DFT results

Ag2CdGeSe3S (Cm) / DFT-LDA (remark: doubtful: it includes the strain energy of another functional's geometry) / enthalpy of mixing ΔH<sub>mix</sub> from the I-42m end members Ag<sub>2</sub>CdGeS<sub>4</sub> and Ag<sub>2</sub>CdGeSe<sub>4</sub> 1.619 meV per atom